Calculated properties

crystal; space group; case; theory; remark; result
LaCu2InO4; #164; -; hybrid DFT (HSE06); -; minimum optical phonon frequency ω_min at the Γ point (imaginary modes negative) 32.99 cm⁻¹
Ga4SnSb2Te; #121; at 4 GPa; DFT (r2SCAN); -; mean atomic volume 27 Å3/atom
stannite-type Cu2CdSiTe4; -; -; PET-OMAD-S+D3(BJ) (machine-learned potential); without LO-TO splitting; highest-frequency Γ mode without LO–TO splitting 364 cm⁻¹
AgGaSiSe4; I-4; -; r2SCAN+D3(BJ); -; CBM effective mass 0.22 mₑ